First-principles data

Formula, Symmetry, Theory, Result
Zr2TiV6Mn3, Immm, hybrid DFT (HSE06), average DOS within approximately ±0.4 eV of the Fermi level 0.657 states/eV per atom; ΔE_mix vs. Immm TiV2Mn and Immm ZrV2Mn 3.609 meV per atom
PtTa2Te5Se, Cm, r2SCAN+rVV10, average DOS within approximately ±0.4 eV of the Fermi level 0.212 states/eV per atom; ΔE_mix vs. C2/m PtTa2Se6 and C2/m PtTa2Te6 7.647 meV per atom